First-principles data

[r²SCAN] cubic Ni2BeSi (space group #225), (110) surface, no spin: WF = 5.05 eV
[PBEsol] Ni3ZnAlGe5 (space group Immm), (121) surface, no spin: WF = 4.43 eV
[r²SCAN] Ta3Os (space group P4/mmm), (110) surface: WF = 4.62 eV
[r²SCAN] triclinic Lu4Sc9Si2S11 (space group #2), (120) surface: WF = 2.85 eV